Simulation summary

When an F atom (bonded to Cl; one of 2 alike) of intact adsorbed ClF3 on am-Al2O3 with a surface OH concentration of 7.2 per nm² (θ = 0.90 nm⁻²) is calculated with r2SCAN ΔSCF on r2SCAN+rVV10 geometries (remark: not checked against measurements; one small patch, and a learned potential made the glass; the surface is metastable, as it has a lower form; at best metastable, as a reacted form is lower; less sure, as electrons probably drifted into a level that the hole pulls down), the core-level F 1s binding-energy shift (relative to F bonded to Cl in gaseous ClF3, 1.71 Å from its heavy neighbour) is -1.57 eV and the final-state (screening) part of the F 1s shift (relative to F bonded to Cl in gaseous ClF3, 1.71 Å from its heavy neighbour) is -1.75 eV.

We ran HSE06 ΔSCF on r2SCAN+rVV10 geometries on an F atom (in a molecule with no bond to the surface; bonded to C; one of 6 alike) of intact adsorbed hexafluoroacetylacetone (enol) on am-SiO2 with a surface OH concentration of 4.1 per nm² (θ = 0.69 nm⁻²) (remark: not checked against measurements; one small patch, and a learned potential made the glass; the surface is metastable, as it has a lower form) and found that its core-level F 1s binding-energy shift (relative to F bonded to C in gaseous Hhfac, 1.34 Å from its heavy neighbour) is -0.69 eV.